Computed values

formula & case & functional & remark & result \\
\hline
bare θ-TaN(0001), ending in Ta & surface Ta atom (bonded to 3 N, and to O of the adsorbate; level with the adsorbate-free surface's top heavy atom; one of 6 alike) beside reacted RuO4 (split into Ru (on Ta) and 4 × O (on Ta)), surface coverage 1.12 nm⁻² & PBEsol ΔSCF on r²SCAN+rVV10 geometries & its lab check passed, but had no case like this; the surface is metastable, as it has a lower form; its calibration, in a metal, may not carry over; other products may be lower & binding energy of the Ta 4f7/2 photoemission line (zero at the Fermi level, calibrated using one measured line) 22.95 eV \\
clean Ta(110) surface & surface Ta atom (bonded to 10 Ta, and to Cl and Hf of the adsorbate; 0.1 Å below the adsorbate-free surface's top heavy atom; one of 2 alike) beside intact adsorbed HfCl4, surface coverage 0.81 nm⁻² & r²SCAN ΔSCF on r²SCAN+rVV10 geometries & its lab check passed, but had no case like this; partly dissociated, with a bond stretched by over 18% & binding energy of the Ta 4f7/2 photoemission line (zero at the Fermi level, calibrated using one measured line) 21.70 eV; EB(Ta 4f7/2) − EB(substrate Ta 4f7/2) 0.14 eV; Ta 4f7/2 initial-state shift vs. the substrate line 0.14 eV; ΔBE_final(Ta 4f7/2) vs. substrate peak 0.00 eV \\